Within EAM (force field), Co4NiCu3 (R-3m) is found to have a stiffness matrix element C44 of 56.13 GPa, a Poisson's ratio (Voigt–Reuss–Hill average) of 0.318, a v_L (polycrystal) of 5.254 km s⁻¹, an isotropic aggregate V_S of 2.716 km s⁻¹ and an elastic-constant Debye temperature T_D of 403.0 K.

In5N2P2Sb (I-4m2) was studied in PET-OMat-S (machine-learned potential), where its stiffness matrix element C44 equals 31.56 GPa, its Poisson's ratio (Voigt–Reuss–Hill average) equals 0.334, its estimated Vickers hardness (empirical correlation) equals 3.768 GPa, its v_L (polycrystal) equals 4.244 km s⁻¹, its isotropic aggregate V_S equals 2.118 km s⁻¹ and its elastic-constant Debye temperature T_D equals 247.1 K.

Co2CuAl (P4/mmm, no. 123) was studied in MACE-MPA-0 (machine-learned potential), where its stiffness matrix element C44 equals 122.5 GPa, its Poisson's ratio (Voigt–Reuss–Hill average) equals 0.310, its v_L (polycrystal) equals 5.751 km s⁻¹, its isotropic aggregate V_S equals 3.016 km s⁻¹ and its elastic-constant Debye temperature T_D equals 444.6 K.

Within PET-OMat-S (machine-learned potential), Y3InAlN5 (R3m) is found to have a stiffness matrix element C44 of 77.09 GPa, a Poisson's ratio (Voigt–Reuss–Hill average) of 0.306, a v_L (polycrystal) of 6.531 km s⁻¹, an isotropic aggregate V_S of 3.452 km s⁻¹ and an elastic-constant Debye temperature T_D of 487.2 K.

ScAsO3 (R3m) was studied in MACE-MPA-0 (machine-learned potential), where its stiffness matrix element C44 equals 24.01 GPa, its Poisson's ratio (Voigt–Reuss–Hill average) equals 0.317, its v_L (polycrystal) equals 5.858 km s⁻¹, its isotropic aggregate V_S equals 3.032 km s⁻¹ and its elastic-constant Debye temperature T_D equals 408.3 K.

DyCsSe2 (R-3m, no. 166) was studied in MACE-MPA-0 (machine-learned potential), where its stiffness matrix element C44 equals 20.65 GPa, its Poisson's ratio (Voigt–Reuss–Hill average) equals 0.238, its v_L (polycrystal) equals 3.340 km s⁻¹, its isotropic aggregate V_S equals 1.959 km s⁻¹ and its elastic-constant Debye temperature T_D equals 201.1 K.

Within PET-OMat-S (machine-learned potential), Zr3Pt2NiSi3 (P3m1) (on the lattice of Ti3Pt2NiSi3) is found to have a stiffness matrix element C44 of 87.84 GPa, a Poisson's ratio (Voigt–Reuss–Hill average) of 0.341, a v_L (polycrystal) of 6.220 km s⁻¹, an isotropic aggregate V_S of 3.059 km s⁻¹ and an elastic-constant Debye temperature T_D of 403.8 K.

Fe3Co3Pd4 (P3m1, no. 156) was studied in EAM (force field), where its stiffness matrix element C44 equals 44.23 GPa, its Poisson's ratio (Voigt–Reuss–Hill average) equals 0.357, its v_L (polycrystal) equals 4.821 km s⁻¹, its isotropic aggregate V_S equals 2.272 km s⁻¹ and its elastic-constant Debye temperature T_D equals 324.4 K.

Ti2SnN (P6_3/mmc, no. 194) was studied in PET-MAD-S 1.6 (machine-learned potential), where its stiffness matrix element C44 equals 75.45 GPa, its Poisson's ratio (Voigt–Reuss–Hill average) equals 0.283, its v_L (polycrystal) equals 5.750 km s⁻¹, its isotropic aggregate V_S equals 3.163 km s⁻¹ and its elastic-constant Debye temperature T_D equals 431.0 K.

Within PET-MAD-S 1.6 (machine-learned potential), TaMo7 (P4/mmm, no. 123) is found to have a stiffness matrix element C44 of 92.46 GPa, a Poisson's ratio (Voigt–Reuss–Hill average) of 0.269, a v_L (polycrystal) of 5.230 km s⁻¹, an isotropic aggregate V_S of 2.941 km s⁻¹ and an elastic-constant Debye temperature T_D of 386.6 K.

Within r2SCAN, CdRhTe (F-43m) is found to have a stiffness matrix element C44 of 15.60 GPa, a Poisson's ratio (Voigt–Reuss–Hill average) of 0.411, a v_L (polycrystal) of 3.807 km s⁻¹, an isotropic aggregate V_S of 1.478 km s⁻¹ and an elastic-constant Debye temperature T_D of 179.2 K.

Within PET-OMat-S (machine-learned potential), Ir2Pt3Cu2 (R3m, no. 160) is found to have a stiffness matrix element C44 of 71.98 GPa, a Poisson's ratio (Voigt–Reuss–Hill average) of 0.333, a v_L (polycrystal) of 4.347 km s⁻¹, an isotropic aggregate V_S of 2.174 km s⁻¹ and an elastic-constant Debye temperature T_D of 298.7 K.

NaAgTlPO4 (I-4) was studied in MACE-MPA-0 (machine-learned potential), where its stiffness matrix element C44 equals 11.77 GPa, its Poisson's ratio (Voigt–Reuss–Hill average) equals 0.398, its v_L (polycrystal) equals 3.482 km s⁻¹, its isotropic aggregate V_S equals 1.432 km s⁻¹ and its elastic-constant Debye temperature T_D equals 193.0 K.

BaCo3Ni2 (P6/mmm) was studied in PET-OMat-S (machine-learned potential), where its stiffness matrix element C44 equals 36.37 GPa, its Poisson's ratio (Voigt–Reuss–Hill average) equals 0.396, its v_L (polycrystal) equals 3.712 km s⁻¹, its isotropic aggregate V_S equals 1.543 km s⁻¹ and its elastic-constant Debye temperature T_D equals 208.5 K.

Within MACE-MPA-0 (machine-learned potential), KNa2PO4 (I-42m, no. 121) is found to have a stiffness matrix element C44 of 30.57 GPa, a Poisson's ratio (Voigt–Reuss–Hill average) of 0.282, a v_L (polycrystal) of 5.407 km s⁻¹, an isotropic aggregate V_S of 2.980 km s⁻¹ and an elastic-constant Debye temperature T_D of 404.2 K.

Hf3Sn (Pm-3m, no. 221) was studied in PBEsol, where its stiffness matrix element C44 equals 86.13 GPa, its Poisson's ratio (Voigt–Reuss–Hill average) equals 0.310, its v_L (polycrystal) equals 3.828 km s⁻¹, its isotropic aggregate V_S equals 2.009 km s⁻¹ and its elastic-constant Debye temperature T_D equals 242.5 K.

V2SiN2S2 (P-6m2) was studied in PET-MAD-S 1.6 (machine-learned potential), where its stiffness matrix element C44 equals 137.5 GPa, its Poisson's ratio (Voigt–Reuss–Hill average) equals 0.213, its v_L (polycrystal) equals 9.131 km s⁻¹, its isotropic aggregate V_S equals 5.514 km s⁻¹ and its elastic-constant Debye temperature T_D equals 804.5 K.

Within PET-OMAD-S (machine-learned potential), ordered Hf0.75Zr0.25P (P3m1, no. 156) is found to have a stiffness matrix element C44 of 135.7 GPa, a Poisson's ratio (Voigt–Reuss–Hill average) of 0.279, a v_L (polycrystal) of 5.293 km s⁻¹, an isotropic aggregate V_S of 2.929 km s⁻¹ and an elastic-constant Debye temperature T_D of 372.8 K.

HfMn2P2 (I4/mmm, no. 139) was studied in SevenNet-0 (machine-learned potential), where its stiffness matrix element C44 equals 38.67 GPa, its Poisson's ratio (Voigt–Reuss–Hill average) equals 0.398, its v_L (polycrystal) equals 5.093 km s⁻¹, its isotropic aggregate V_S equals 2.099 km s⁻¹ and its elastic-constant Debye temperature T_D equals 300.2 K.

Within PET-OMat-S (machine-learned potential), K2AgCoCl6 (P-3m1, no. 164) is found to have a stiffness matrix element C44 of 1.38 GPa and a Poisson's ratio (Voigt–Reuss–Hill average) of 0.335.

Within PET-OMat-S (machine-learned potential), Lu4FeZn3 (P4/mmm, no. 123) is found to have a stiffness matrix element C44 of 36.44 GPa, a Poisson's ratio (Voigt–Reuss–Hill average) of 0.265, a v_L (polycrystal) of 3.342 km s⁻¹, an isotropic aggregate V_S of 1.889 km s⁻¹ and an elastic-constant Debye temperature T_D of 229.3 K.

AgIn3N2Se2 (P-4m2, no. 115) was studied in MACE-MPA-0 (machine-learned potential), where its stiffness matrix element C44 equals 21.16 GPa, its Poisson's ratio (Voigt–Reuss–Hill average) equals 0.361, its v_L (polycrystal) equals 4.076 km s⁻¹, its isotropic aggregate V_S equals 1.901 km s⁻¹ and its elastic-constant Debye temperature T_D equals 228.8 K.

Within r2SCAN, Sc3CrN (Pm-3m) (remark: not the ground state) is found to have a stiffness matrix element C44 of 74.76 GPa, a largest single-site spin moment (m_max) of 4.386 μB, a Poisson's ratio (Voigt–Reuss–Hill average) of 0.224, a v_L (polycrystal) of 7.225 km s⁻¹, an isotropic aggregate V_S of 4.311 km s⁻¹ and an elastic-constant Debye temperature T_D of 543.9 K.

Within PET-OMAD-S (machine-learned potential), Ta4GaB (P4/mcc) is found to have a stiffness matrix element C44 of 128.6 GPa, a Poisson's ratio (Voigt–Reuss–Hill average) of 0.259, a v_L (polycrystal) of 4.827 km s⁻¹, an isotropic aggregate V_S of 2.755 km s⁻¹ and an elastic-constant Debye temperature T_D of 370.0 K.